| formula | space group | system | theory | orientationally averaged effective hole mass (harmonic average) [mₑ] | total energy per atom referenced to zero strain [meV per atom] | axial stress under uniaxial loading (tensile positive) [GPa] |
|---|---|---|---|---|---|---|
| YSc₆InN₈ | C2/m, No. 12 | +2.4% uniaxial strain along [001], other dimensions held | DFT (PBE) | 0.397 | 6.470 | 7.017 |